Computed values

Sᵢ in orthorhombic molybdenum mononitride (MoN) (Pnma) (most stable configuration, S on the site of a displaced N atom, 6 Mo and 7 N neighboring S, host N left off lattice positions) was studied in DFT (r2SCAN), where its vibrational energy ħω of S in the fixed host (lowest of three modes) equals 50 meV, its vibrational energy ħω of S in the fixed host (middle of three modes) equals 54 meV and its vibrational energy ħω of S in the fixed host (highest of three modes) equals 56 meV.